{"formula": "aqueous equilibrium [Ta(O2)(OH)4(H2O)]⁻ + H2O2 ⇌ [Ta(O2)2(OH)2(H2O)]⁻ + 2 H2O", "case": "ligand, in any protonation state: peroxide", "xc": "ωB97M-V/C-PCM//B3LYP-D4 with no outer waters", "remark": "not checked against measurements, and ωB97M-V/SMD's mean absolute error on binding constants is 8.1 log units", "decadic logarithm of Keq at 25 °C": 6.0}
{"formula": "Ta(CH3)Cl_ads → Ta(CH3)_ads + Cl_ads on silicon-terminated TaSi2(10-12)", "xc": "rev-vdW-DF2", "remark": "this method missed its lab check", "intrinsic activation energy of the surface step, from the adsorbed reactant [eV]": 0.72}
{"formula": "rhombohedral NaCu4Sb2", "sg": "R-3m", "case": "r2SCAN structure", "xc": "LAK + Boltzmann transport with a constant relaxation time", "remark": "the same calculation in r2SCAN missed its lab check on Hall coefficients for a constant mean free path; the mean Hall coefficient's sign depends on the scattering that is assumed; so anisotropic that a polycrystal's value can lie far from the mean; numerically unsure, as it hardly conducts in one direction", "ordinary low-field Hall coefficient RH for B ∥ a at 295 K (negative for electrons) [×10⁻¹⁰ m³/C]": -2.08, "normal Hall coefficient at 295 K in a weak magnetic field parallel to c (negative for n-type conduction) [×10⁻¹⁰ m³/C]": 4.40, "ordinary RH at 295 K (low-field limit, directional average, negative if electron-like) [×10⁻¹⁰ m³/C]": 0.077}
{"formula": "Pca2₁ HfO2 with 6.25% Si on the cation sites", "case": "(001) film at -1% biaxial strain, one quasi-random Hf30Si2O64 cell", "xc": "DFT-r2SCAN", "remark": "not checked against measurements", "average clamped static dielectric constant": 23.6, "κ along the surface normal of the film (static, fixed strain)": 26.6, "average ion-clamped dielectric constant ε∞": 4.62, "clamped static relative permittivity along a (long axis)": 18.4, "static dielectric tensor component ε22 at constant strain": 25.9, "εc at fixed strain (static, polar axis)": 26.6}
{"formula": "β-Si3N4(0001) with 6.0 OH and 6.0 NH per nm², carrying the product of O-H* + Ru(EtCp)2 → O-Ru(EtCp)* + EtCpH", "case": "reaction Ru(EtCp)* + H2 → RuH* + EtCpH, 1.50 nm² cell", "xc": "optB88-vdW//r2SCAN+rVV10", "remark": "not checked against measurements; a structure isn't fully relaxed; the slab has a lower form", "reaction energy including product desorption, relative to the separated reactants [eV]": 3.59, "E_des of the gaseous product [eV]": 3.42}
{"formula": "rhombohedral IGZO", "sg": "R3m", "case": "B dopant on a Zn site, ordered model, charge +1, no free-carrier scattering, averaged over directions", "xc": "r2SCAN + T-matrix and Boltzmann transport", "remark": "this method missed its lab check on dopants that give free carriers; the defect's scattering is probably a little low; the real, disordered material conducts heat much less well", "κL at room temperature with 1 × 10¹⁷ defects/cm³ [W/m·K]": 24.8, "κL at room temperature with 1 × 10¹⁸ defects/cm³ [W/m·K]": 24.7, "lattice thermal conductivity κl (300 K, 1e19 defects/cm³) [W/m·K]": 23.9, "300 K lattice thermal conductivity at a defect density of 1E20 cm-3 [W/m·K]": 19.8, "κ_lat(300 K) at a defect concentration of 1×10²¹ cm⁻³ [W/m·K]": 11.9}
{"formula": "YSi", "sg": "Cmcm", "case": "interstitial Y", "xc": "RPBE + transition-state theory with r2SCAN vibrations", "remark": "the same calculation in r2SCAN missed its lab check on diffusion in compounds", "log10 of the defect diffusion coefficient along the a axis in cm²/s at 300 °C": -7.2}
{"formula": "decomposition of surface-bound N2H4 to surface-bound NH2NH and hydrogen adatom on Cu(111)", "xc": "r2SCAN+rVV10//rev-vdW-DF2", "remark": "the same calculation in rev-vdW-DF2 missed its lab check", "intrinsic activation energy of the surface step, from the adsorbed reactant [eV]": 1.21, "apparent activation barrier, referenced to the gas-phase reactant [eV]": 0.23}
{"formula": "polar orthorhombic (Pca21) HfO2 with La on 3.12% of the cation sites and Nb on 3.12% of the cation sites", "case": "stress-free, one quasi-random Hf30LaNbO64 cell, lowest unconstrained path found for polarization reversal in 32 formula units", "xc": "DFT-PBEsol", "remark": "not checked against measurements", "ferroelectric switching energy barrier [meV per formula unit]": 57.5}
{"formula": "Ru(0001) (clean surface)", "case": "tricarbonyl(trimethylenemethane)ruthenium adsorbed on a full inhibitor layer of ethanethiol (bound by EtSH → C2H5S* + ½ H2; 6.3 per nm²), 1.57 nm² cell", "xc": "optB88-vdW//r2SCAN+rVV10", "remark": "not checked against measurements", "molecular adsorption energy, E(surface + molecule) − E(surface) − E(molecule) [eV]": -0.45}
{"formula": "two-atom system of uncharged V and Zn in free space", "case": "lowest electronic state found, classical scattering by the repulsive part of the potential, by centre-of-mass energy", "xc": "scalar-relativistic ωB97M-V", "remark": "not checked against measurements", "elastic momentum-transfer cross section Qm at 100 eV [Å²]": 3.46, "elastic momentum-transfer cross section Qm at 300 eV [Å²]": 2.05, "elastic momentum-transfer cross section Qm at 1000 eV [Å²]": 1.06, "elastic momentum-transfer cross section Qm at 3000 eV [Å²]": 0.554}
{"formula": "breakdown of SiH(CH3)3 already adsorbed on cobalt (0001) into SiH(CH3)2* and CH3*", "xc": "optB88-vdW//rev-vdW-DF2", "remark": "not checked against measurements", "reaction energy for separately adsorbed reactants and products [eV]": -0.81}
{"formula": "intermediate in the aqueous cleavage of the Si-O bond of Si(OH)2-O in the ring Si(OH)2O(Si(OH)2O)2 (a cluster model of strained SiO2) by HF2⁻", "case": "3 further explicit waters, etchant at 1 mol/L, associative path; at this point: adduct", "xc": "B3LYP-D4/C-PCM", "internuclear distance of the scissile Si–O bond to the leaving group [Å]": 1.760, "interatomic distance between Si and F in the new bond [Å]": 1.738, "∠(new ligand–central atom–leaving group) [°]": 175}
{"formula": "initially bare MgO(100), after adsorbing 8.5 HCl per nm²", "case": "1.41 nm² cell", "xc": "r2SCAN+rVV10", "remark": "a rebuilt layer, which a real surface needn't reach", "broken backbonds per supercell": 20}
{"formula": "two-atom system of uncharged Cu and Pb in free space", "case": "lowest electronic state found, head-on collision, by centre-of-mass energy", "xc": "scalar-relativistic Hartree-Fock", "remark": "not checked against measurements; lacks spin-orbit coupling, which matters here", "distance of closest approach r0 at E = 1 eV [Å]": 2.118, "distance of closest approach r0 at E = 3 eV [Å]": 1.927, "distance of closest approach r0 at E = 10 eV [Å]": 1.669, "distance of closest approach r0 at E = 30 eV [Å]": 1.421, "distance of closest approach r0 at E = 100 eV [Å]": 1.154, "distance of closest approach r0 at E = 300 eV [Å]": 0.912}
{"formula": "non-crystalline In–Ga–Zn oxide with [In]:[Ga]:[Zn] = 1:4:1", "case": "Ga atom (with a share of the trapped electrons; neighbours O at 1.91, 1.94, 2.10 and 2.25 Å; nearest metal Ga at 2.96 Å; 1.5 Å from the defect) at an O vacancy (charge 0; the missing O was bonded to 3 Ga; nearest metals Ga at 1.5 Å, Ga at 1.7 Å, Ga at 2.3 Å, Ga at 3.1 Å and Zn at 3.1 Å)", "xc": "LAK ΔSCF on r2SCAN geometries", "remark": "not checked against measurements; a learned potential made the glass", "Ga 2p XPS binding energy shift vs. the mean over Ga atoms in the defect-free film [eV]": -0.42}
{"formula": "gas-phase reaction Ru(EtCp)2 + HF → Ru(EtCp)F + EtCpH", "xc": "transition-state theory on CCSD(T)//PBE0-D3(BJ)", "remark": "not checked against measurements; the saddle lies below the separated products; the barrier from the reactants' complex may be much higher", "log10 of the rate per molecule in s⁻¹ at a co-reactant partial pressure of 100 Pa and 200 °C": -18.6, "log10 of the rate per molecule in s⁻¹ at a co-reactant partial pressure of 100 Pa and 300 °C": -13.7, "log10 of the rate per molecule in s⁻¹ at a co-reactant partial pressure of 100 Pa and 400 °C": -11.1}
{"formula": "aluminium nitride", "sg": "P6_3mc", "case": "ordered alloy with Sn substituting for 1 of 8 Al atoms, wurtzite structure, neutral Al7SnN8 cell of symmetry P3m1, in tension along [0001], other stresses relaxed", "xc": "DFT-PBEsol", "remark": "not checked against measurements; earlier instabilities weren't tested", "ideal tensile strength (first maximum of the true stress) [GPa]": 29.7, "ε_eng at peak tensile stress [%]": 12.5, "relative change in theoretical tensile strength σth vs. the pure host [%]": -27.6}
{"formula": "adsorbed H atom on amorphous Ta2O5 (4.7 OH/nm²)", "case": "coverage 0.79 per nm²", "xc": "HSE06-D3//r2SCAN+rVV10", "remark": "not checked against measurements; one small patch, and a learned potential made the glass; the surface is metastable, as it has a lower form", "adsorption energy E_ads (negative = exothermic) [eV]": -1.66, "adsorption energy per half H2 molecule consumed, free H2 as reference [eV]": 0.61}
{"formula": "gas-phase dissociative ionization e⁻ + AlCl2(OEt) → AlCl(OEt) + Cl⁺ + 2 e⁻", "xc": "CCSD(T)//ωB97X-D3(BJ)", "remark": "not checked against measurements", "0 K thermochemical limit for the reaction [eV]": 17.95}
{"formula": "two-atom system of uncharged Fe and Cd in free space", "case": "lowest electronic state found", "xc": "scalar-relativistic r2SCAN", "HOMO level at 1.3 Å separation [eV]": -3.79, "HOMO level at 1.4 Å separation [eV]": -3.57, "HOMO level at 1.5 Å separation [eV]": -3.85, "HOMO level at 1.6 Å separation [eV]": -3.92, "HOMO level at 1.8 Å separation [eV]": -4.06, "HOMO level at 2 Å separation [eV]": -4.17}
{"formula": "diamond cubic elemental silicon", "case": "B substitutional neighboring a Se substitutional, charge +1, C3v symmetry", "xc": "PBEsol at r2SCAN's lattice", "mean B–Si distance over 3 neighbors of the defect B atom in a 64-site cell [Å]": 2.083}
{"formula": "BN", "sg": "F-43m", "case": "O on N's site, charge 0, spin 1/2, about Td symmetry, nucleus: B with 4 N at 1.56 to 1.58 Å, 2.49 Å from the atom with the most spin, mean of 12 alike", "xc": "DFT-HSE06", "remark": "this charge is never the stable one; may not be the lowest state of this charge; not fully relaxed; the cell is far too small for this state", "¹¹B nuclear quadrupole coupling eQV_zz/h [MHz]": 0.28, "electric field gradient asymmetry parameter": 0.20, "atomic spin population (Voronoi partitioning) [electrons]": 0.008, "PAW-sphere p spin population of the atom [electrons]": 0.002}
{"formula": "cubic diamond (carbon)", "case": "As at an interstitial site, charge +2, 1 unpaired electron, no free-carrier scattering, 1e20 defects/cm³", "xc": "r2SCAN + T-matrix and Boltzmann transport", "remark": "this method missed its lab check on dopants that give free carriers; leaves out scattering by the defect's spin or reorientation", "phonon heat conductivity at a temperature of 200 K [W/m·K]": 648, "phonon heat conductivity at a temperature of 400 K [W/m·K]": 338, "phonon heat conductivity at a temperature of 600 K [W/m·K]": 309}